DFT results

Crystal  Space group  Method  E_onset (direct absorption, α = 1/μm) [eV]  Theoretical absorption onset energy minus bandgap [eV]  E_onset (direct absorption, α = 10/μm) [eV]  589 nm absorption coefficient due to k-conserving transitions [per μm]  Ideal solar cell efficiency for a 0.5 μm thick absorber with direct absorption only [%]
Br5Fr2Sc  #123  r2SCAN+rVV10 shifted to the HSE06 gap  4.44  0.37  4.72  0.00  0.0
C14H18Cl2N2O2Pd  P21/c  r2SCAN+rVV10 shifted to the HSE06 gap  3.64  0.35  3.86  0.00  0.7
RbZnBe3F9  P-6c2  r2SCAN shifted to the HSE06 gap  9.75  0.94  10.47  0.00  0.0
BBiO3  #160  r2SCAN shifted to the HSE06 gap + spin-orbit coupling  4.55  0.44  4.65  0.00  0.0
Cs2LiCuF6  P-3m1  r2SCAN shifted to the HSE06 gap  4.50  0.27  4.64  0.00  0.0
CeFeO8P2  #147  r2SCAN+U shifted to the HSE06 gap  2.84  0.05  4.84  0.00  1.9
CuO7P2Ra  #2  r2SCAN shifted to the HSE06 gap  4.37  0.04  4.58  0.00  0.0
Ba2Fe2As4O11  I4/mcm  r2SCAN+U shifted to the HSE06 gap  3.84  0.08  4.54  0.00  0.2